DFT (r2SCAN) gives F<sub>6</sub>TiZn (Fm-3m) (under biaxial strain of +3% in the (001) plane) a theoretical density of 3.086 g/cm^3, an average nearest-neighbor distance of 1.891 Å, a distance from fluorine to the closest atom in its first coordination shell of 1.876 Å, a first-shell F bond distance (max.) of 2.108 Å and an out-of-plane strain ε<sub>⊥</sub> for the (001) orientation of -1.189 %.